Computed values

With r2SCAN, we obtain for ZnAlON (Pmc21) (at 300 K) an upper cut-off frequency enclosing 50% of the integrated spectral thermal conductivity κ(ω) for 100 nm grains of 115 cm-1 and an upper cut-off frequency enclosing 90% of the integrated spectral thermal conductivity κ(ω) for 100 nm grains of 410 cm-1.
With PBEsol with spin–orbit coupling, we obtain for the Ba-Au-Sn compound BaAuSn3 (I4mm, no. 107) a Tc (μ* = 0.10) of 0.00 K and a Tc (μ* = 0.16) of 0.00 K.
Calculations on YAlGeO5 (Pbam, no. 55) with HSE06 yield a high-frequency dielectric constant ε∞ of 3.52, an optical refractive index of 1.88, a birefringence of 0.049, a R (below Eg) of 0.093 and a high-frequency polarizability α∞ of 9.22 Å³ per formula unit.
Calculations on holes in Bi2O2Se (I4/mmm) with PBEsol on HSE06 bands with spin–orbit coupling (remark: The mobility isn't shown to be converged with the carriers' mesh of wavevectors; Its two meshes differ by a factor of 1.5 or more, so the mobility and what follows from it may be far off; The power factor isn't converged with the carriers' mesh of wavevectors) yield a carrier drift mobility in the a direction at 300 K of 32 cm²/(V s) and a c-axis drift mobility (300 K) of 2.2 cm²/(V s).
With r²SCAN+rVV10, we obtain for ScInS3 (scandium indium sulfide) (P21/m, no. 11) a lattice vibrational free energy at 50 K of 38 meV atom⁻¹, a lattice vibrational free energy at 100 K of 34 meV atom⁻¹, a lattice vibrational free energy at 200 K of 16 meV atom⁻¹, a lattice vibrational free energy at 298 K of -11 meV atom⁻¹, a lattice vibrational free energy at 600 K of -136 meV atom⁻¹ and a lattice vibrational free energy at 1000 K of -361 meV atom⁻¹.
Calculations on p-type carriers in CdBe4Te5 (cadmium beryllium telluride) (I-4m2, no. 119) with r²SCAN with spin–orbit coupling yield a thermoelectric power at 900 K and a carrier density of 1e+18 cm⁻³ of 620 uV/K, a thermoelectric power at 900 K and a carrier density of 1e+19 cm⁻³ of 423 uV/K, a thermoelectric power at 900 K and a carrier density of 1e+20 cm⁻³ of 238 uV/K and a thermoelectric power at 900 K and a carrier density of 1e+21 cm⁻³ of 97 uV/K.
With HSE06 with spin–orbit coupling, we obtain for AgP2 (silver phosphide) (P21/c, no. 14) an electrical conductivity per relaxation time σ/τ of the undoped material at 600 K of 3e-05 ×10¹⁸ per Ω m s and an electrical conductivity per relaxation time σ/τ of the undoped material at 900 K of 0.0033 ×10¹⁸ per Ω m s.
With r²SCAN with spin–orbit coupling, we obtain for holes in BaLaAgTe2Se (Cmcm) a thermoelectric power at 600 K and a carrier density of 1e+18 cm⁻³ of 588 uV/K, a thermoelectric power at 600 K and a carrier density of 1e+19 cm⁻³ of 392 uV/K, a thermoelectric power at 600 K and a carrier density of 1e+20 cm⁻³ of 207 uV/K and a thermoelectric power at 600 K and a carrier density of 1e+21 cm⁻³ of 69 uV/K.
With r²SCAN+rVV10, we obtain for Ac2NI2Cl (Ibam, no. 72) (remark: without LO-TO splitting) a highest Γ-point phonon frequency of 514 cm-1.
Calculations on In3AsTe3 (Cm, no. 8) with HSE06 with spin–orbit coupling yield an intrinsic thermopower at 300 K of -368 uV/K, an intrinsic thermopower at 600 K of -211 uV/K and an intrinsic thermopower at 900 K of -157 uV/K.
Calculations on p-type carriers in cubic SiP2 with HSE06 with spin–orbit coupling yield a maximum power factor per unit relaxation time (PF/τ) at 300 K of 3.1 ×10¹⁰ W/(m K² s), a maximum power factor per unit relaxation time (PF/τ) at 600 K of 11 ×10¹⁰ W/(m K² s) and a maximum power factor per unit relaxation time (PF/τ) at 900 K of 21 ×10¹⁰ W/(m K² s).
With r²SCAN+U, we obtain for MgFeInO4 (magnesium iron indium oxide) (Imma, no. 74) a r.m.s. amplitude of vibration of magnesium parallel to the a axis at 298 K of 0.072 angstrom, an rms displacement of Mg along the b axis at 298 K of 0.078 angstrom, a square root of the c-axis mean-square displacement (MSD) of Mg at 298 K of 0.071 angstrom, a r.m.s. amplitude of vibration of iron parallel to the a axis at 298 K of 0.062 angstrom, an rms displacement of Fe along the b axis at 298 K of 0.065 angstrom and a square root of the c-axis mean-square displacement (MSD) of Fe at 298 K of 0.063 angstrom.